DFT results

substitutional S at the Rh site of the Σ5 (310)[001] symmetric tilt grain boundary in CsCl-type RhAl (one solute atom per 0.84 nm²) was studied in DFT (r2SCAN) (remark: not checked against measurements), where its ΔE_seg for the lowest-energy segregation site, bulk RhAl substitutional reference (negative = attractive) equals -2.21 eV.
substitutional Cl on Rh sites at the RhAl(110)/O-terminated α-quartz SiO2(0001) coincidence interface (on the most loosely packed Rh site, 1.25 nm²/solute, 10:6 matched surface cells, rotated 0°, SiO2 strained by 0.9%/-1.1%) was studied in DFT (r2SCAN) (remark: not checked against measurements; an idealized interface, with no sites tried inside the SiO2; the partner has distorted; the solute relaxes over 1 Å off that site), where its bulk-to-segregation-site energy difference for the solute, substitutional in bulk RhAl as reference (negative = exothermic segregation) equals -6.34 eV.